DFT results

r²SCAN+rVV10 on rescaled r²SCAN geometries gives the V_C–F complex in HfC (hafnium monocarbide) (space group No. 225) (F at a site neighboring 6 Hf) (remark: not checked against measurements) a vacancy trapping energy of interstitial fluorine neglecting zero-point energy (positive when trapping is favorable) of 5.07 eV and a trapping energy of interstitial fluorine at the vacancy (positive if trapping is favourable, including r2SCAN zero-point energy) of 5.07 eV.
PBEsol on rescaled r²SCAN geometries gives the V_N–F complex in MoN (molybdenum mononitride) (space group No. 62) (F coordination: 6 Mo + 2 N) (remark: not checked against measurements) a vacancy trapping energy of interstitial fluorine neglecting zero-point energy (positive when trapping is favorable) of 3.78 eV and a trapping energy of interstitial fluorine at the vacancy (positive if trapping is favourable, including r2SCAN zero-point energy) of 3.82 eV.